Simulation summary

Q: What does DFT (LDA) give for TiCoGe in #189?
A: The energy of formation is -0.70 eV/atom.

Task: estimate the rev-vdW-DF2 result for AuI$_3$ (gold triiodide) in #14.
Answer: volume 37.8 Å³/atom

Task: estimate the hybrid DFT (HSE06) result for Ba$_2$ZnHgO$_4$ in #10.
Answer: calculated smallest direct gap 4.053 eV

Q: What does vdW-DF3-opt1 give for Sc$_5$Ag$_4$In in #123 (+1.5% biaxial strain in the (001) plane)?
A: The density of states within about 0.2 eV of the Fermi level is 0.869 states/eV per atom, the energy relative to the unstrained cell is 2.538 meV/atom and the mean in-plane stress, positive in tension is 1.523 GPa.

Task: estimate the DFT (LDA) result for CrMn$_2$Co in #225 (+0.8% biaxial strain in the (110) plane) (remark: doubtful).
Answer: net moment 1.16 μB/atom

Task: estimate the MACE-MPA-0 (machine-learned potential) result for Ca$_4$Au$_4$Si$_3$Ge in #146.
Answer: volume 23.4 Å³/atom

Q: What does MACE-MPA-0 (machine-learned potential) give for Sn$_2$Ge$_5$Se$_7$ in #166 (+3% biaxial strain in the (0001) plane, other dimensions held)?
A: The energy relative to the unstrained cell is 15.74 meV/atom and the mean in-plane stress, positive in tension is 3.297 GPa.

Task: estimate the hybrid DFT (HSE06) result for Ca$_3$Au$_2$Zn$_2$Sb$_4$ in #164 (-2.4% biaxial strain in the (0001) plane).
Answer: density of states within about 0.4 eV of the Fermi level 0.110 states/eV per atom

Task: estimate the DFT (PBEsol) result for Cu$_8$Al in #139 (remark: without LO-TO splitting).
Answer: top optical phonon 304 cm-1

Q: What does BEEF-vdW give for BaAu$_2$SiS$_3$Se in #5 (C2 order with 40% unlike pairs) (remark: doubtful: it includes the strain energy of another functional's geometry)?
A: The energy relative to the P1 order with 50% unlike pairs is -0.800 meV/atom.

Task: estimate the SevenNet-l3i5 (machine-learned potential) result for Ge$_3$SiC in #8.
Answer: volume 17.8 Å³/atom

Task: estimate the DFT (PBEsol) result for AgAuNiBi in #156.
Answer: density of states within about 0.2 eV of the Fermi level 0.440 states/eV per atom and mean Fermi velocity 6.167 10⁵ m/s

Q: What does hybrid DFT (HSE06) give for Ca$_2$Si$_3$O$_8$ in #12?
A: The calculated smallest direct gap is 6.641 eV.

Q: What does MACE-MPA-0 (machine-learned potential) give for IrCo$_2$NiAl$_4$ in #166?
A: The lowest optical phonon at the zone centre (negative if imaginary) is 111.5 cm⁻¹.

Task: estimate the DFT (PBEsol) result for Na2LiCoH6 in P-3m1.
Answer: bulk modulus 21 GPa

Task: estimate the CHGNet 0.3.0 (machine-learned potential) result for Ba$_2$ReNiO$_6$ in #225.
Answer: volume 13.6 Å³/atom

Q: What does DFT (r2SCAN) give for Ti$_3$Sn$_2$N$_5$ in #12 (-2% biaxial strain in the (010) plane)?
A: The lattice constant a is 12.02 Å, the lattice constant b is 3.116 Å, the lattice constant c is 7.618 Å, the density is 6.198 g/cm³, the mean distance to the nearest neighbour is 2.020 Å and the shortest distance from Sn to its first shell of neighbours is 2.092 Å.

Q: What does HSE06+D3(BJ) give for TiSHCl in R3m?
A: The mean electron mass is 1.34 m_e.

Task: estimate the hybrid DFT (HSE06) result for InRuNi$_2$C in #123.
Answer: elastic constant C33 530.7 GPa, elastic constant C44 87.06 GPa, Poisson's ratio (Hill average) 0.325, longitudinal speed of sound in a polycrystal 6.026 km/s, transverse speed of sound in a polycrystal 3.067 km/s and elastic Debye temperature 447.2 K

Task: estimate the DFT (r2SCAN) result for Ti$_4$FeRh in #123 (-1.5% uniaxial strain along [110]).
Answer: density of states within about 0.2 eV of the Fermi level 0.748 states/eV per atom, energy relative to the unstrained cell 2.165 meV/atom and uniaxial stress, positive in tension -2.767 GPa

Task: estimate the DFT (r2SCAN) result for Nb$_2$Ti$_3$V$_4$ in #164.
Answer: lattice constant a 4.668 Å, lattice constant c 7.441 Å, density 6.305 g/cm³ and longest distance from V to its first shell of neighbours 2.829 Å

Q: What does PBEsol+DMFT give for V$_6$ON$_5$ in #139 (on the lattice of Nb6ON5)?
A: The calculated band gap is 0.00 eV.

Task: estimate the DFT (r2SCAN) result for Ca$_3$MgZn$_2$N$_2$As$_2$ in #6 (on the lattice of Ca3CdZn2N2As2).
Answer: median energy of the optical transitions 4.128 eV

Task: estimate the PET-OMat-S (machine-learned potential) result for HfTiAu$_2$ in #12 (+1.2% uniaxial strain along [100]).
Answer: energy relative to the unstrained cell 0.989 meV/atom and uniaxial stress, positive in tension 1.472 GPa

Task: estimate the DFT (PBEsol) result for Au$_2$MnGeSe$_4$ in #121.
Answer: density of states within about 0.2 eV of the Fermi level 0.323 states/eV per atom, spin polarisation near the Fermi level 15.13 % and largest spin moment on one atom 3.963 μB

Task: estimate the DFT (PBEsol) result for Sn2Si3 in Imma (on the lattice of Ge2Si3).
Answer: density of states within about 0.2 eV of the Fermi level 0.096 states/eV per atom

Task: estimate the PBEsol+U result for SrBiFeNbO$_6$ in #146 (-0.75% biaxial strain in the (0001) plane).
Answer: net moment 0.40 μB/atom

Q: What does DFT (PBEsol) give for Na$_4$AlGaF$_{10}$ in #12?
A: The onset of strong absorption (10 per μm) is 6.789 eV, the reflectance at 589 nm is 2.565 %, the refractive index at 589 nm is 1.381, the extinction coefficient at 589 nm is 0.000, the refractive index at 193 nm is 1.592 and the extinction coefficient at 193 nm is 0.077.

Q: What does DD-r²SCANH give for Sr$_2$LaTaO$_6$ in #148 (on the lattice of Ba2LaTaO6)?
A: The calculated smallest direct gap is 6.263 eV.

Task: estimate the DFT (r2SCAN) result for SrCu2O4 in I41/a (+1.2% shear strain between [110] and [001]) (remark: doubtful: two programs disagree under PBEsol).
Answer: mean electron mass 5.91 m_e

Q: What does rev-vdW-DF2 give for Mg$_4$Pt$_2$PdAg in #166?
A: The density of states within about 0.2 eV of the Fermi level is 0.334 states/eV per atom.

Q: What does r²SCAN+D3(BJ) give for Ta$_2$WMoSe$_8$ in #187 (-1.6% uniaxial strain along [11-20])?
A: The density of states within about 0.4 eV of the Fermi level is 0.346 states/eV per atom, the energy relative to the unstrained cell is 2.998 meV/atom and the uniaxial stress, positive in tension is -2.797 GPa.